DFT results

Calculations on a Te_i center in Ba5SnTe6 (space group C2/m, #12) with DFT-HSE06 (remark: further charges may be stable) yield a (4+/2+) charge transition level above the VBM of 0.29 eV, a (4+/2+) charge transition level below the CBM of 2.01 eV, a (2+/0) charge transition level above the VBM of 0.61 eV, a (2+/0) charge transition level below the CBM of 1.68 eV, a (0/2−) charge transition level above the VBM of 1.92 eV and a (0/2−) charge transition level below the CBM of 0.38 eV.

With DFT-HSE06, we obtain for an O_i center in Zn4P6ON12 (space group I-43m, #217) (remark: further charges may be stable) a (0/2−) charge transition level above the VBM of 3.14 eV and a (0/2−) charge transition level below the CBM of 1.49 eV.

With DFT-HSE06, we obtain for a B_Si center in Ag6SiO4(SeO4) (space group I4_1/amd, #141) an acceptor ionization energy (0/−) of 0.54 eV and a (0/−) charge transition level below the CBM of 0.27 eV.

With r2SCAN+rVV10 with HSE06 band edges, we obtain for N on Se's site in Ba2YAlSe5 (space group P-1) (site 2i at 0.21 0.41 0.93) (remark: further charges may be stable) a (+/−) charge transition level above the VBM of 0.70 eV and a (+/−) charge transition level below the CBM of 1.83 eV.